First-principles data

crystal  space group  system  method  remark  result
monoclinic HfO₂(010) sandwiched between W(110) electrodes with 5.6 additional O atoms/nm²  -  W atom (bonded to 2 O at 2.13 to 2.17 Å and 8 W at 2.63 to 3.25 Å; in the electrode's outer plane) in a stack  r²SCAN  one small model of the interface  ground-state net Bader charge on the tungsten atom 0.62 e
TiC  Fm-3m, no. 225  Ruᵢ migration  r²SCAN  -  net Bader charge of the Ru atom in the transition state 0.18 e; Ru magnetic moment at the saddle point 0.0 Bohr magnetons; relaxation volume at the saddle point 25.1 Å³; closest Ru-C contact in the saddle-point configuration 1.82 Å; closest Ru-Ti contact in the saddle-point configuration 2.10 Å
Q³ α-cristobalite SiO₂(101) surface (4.9 SiOH nm⁻²)  -  band of the O-H stretch of weakly hydrogen-bonded OH bonded to Si (2 modes per cell) at the reacting site after the step O-H* + SiPh(OMe)3 → O-SiPh(OMe)2* + MeOH, 1.6 nm² cell  rev-vdW-DF2  not checked against measurements; the product may have lower forms  IR band intensity per simulation cell (electric field along the surface normal) 8.5 km/mol
GaN(0001) with a mixed termination of 75% Ga–OH and 25% Ga–H₂O  -  etch step *Ga + *OH + HCl(g) → *Ga-Cl + H2O(g) (HCl turning OH into H2O), 1.05 nm² cell  HSE06-D3(BJ)//r²SCAN+rVV10  not checked against measurements; a higher saddle may lie on the way; other bonds change too; the polar slab has an unscreened field; the saddle covers only a later part of the step; the saddle may be that of another motion; the surface is metastable, as it has a lower form  ΔE‡ relative to the initial state 0.09 eV; relative energy of the transition state, with the separated reactants as zero -0.57 eV
Ni-doped polar orthorhombic HfO₂ (Pca2₁) with Ni on 6.25% of cation sites and charge-compensating vacancies on 3.12% of O sites  -  stress-free, one quasi-random Hf30Ni2O62 cell  r²SCAN  -  one third of the trace of the static dielectric tensor at fixed strain 21.1; static dielectric constant along the long a axis at fixed strain 18.7; clamped static relative permittivity along b 22.1; clamped static relative permittivity along the polar axis c 22.5
gaseous InCl2(dmae)⁻  -  doublet, anion of: dichloro(2-dimethylaminoethoxo)indium  ωB97X-D3(BJ)  -  θ_max(Cl–In–N) 87 deg; smallest Cl–In–O bond angle 108 deg; θ_max(Cl–In–O) 133 deg; θ(N–In–O) 74 deg
the gas-phase reaction Cu(NMe2) → CuH + MeN=CH2  -  -  PBE0-D3(BJ)  -  magnitude of the imaginary vibrational frequency at the first-order saddle point 989 cm^-1; d(C-H) of the breaking bond in the transition state 1.488 Å; d(Cu-N) of the breaking bond in the transition state 1.975 Å; forming Cu-H bond length in the transition state 1.641 Å
atomic Cl adsorbed on Ge(111), with one Cl on each top Ge atom  -  coverage 0.80 per nm²  r²SCAN+rVV10  a self-trapped state could be lower; the gap nearly closes, so it's sensitive to the cell and method; a bond of the surface opens  nonlocal vdW term of the adsorption energy -0.17 eV; ΔZPE of adsorption 0.04 eV; ω_max of the adsorbate (harmonic) 383 cm^-1